Hf6CoZn2 (No. 189) | DFT (LDA) | mean density of states in a window of roughly ±0.4 eV centred on EF 1.142 states/eV per atom
A15 Ti3Pt, Ta-for-Ti substitution (Ta_Ti), 1 in 24 | optPBE-vdW | mean density of states in a window of roughly ±0.4 eV centred on EF 1.209 states/eV per atom
Sc7BCl12 (No. 148) | r2SCAN+D3(BJ)-ATM | mean density of states in a window of roughly ±0.4 eV centred on EF 0.441 states/eV per atom
Sc7Ga3N2 (No. 65), neutral Ga interstitial (Ga_i), 24-atom cell | DFT-r2SCAN | mean density of states in a window of roughly ±0.4 eV centred on EF 0.444 states/eV per atom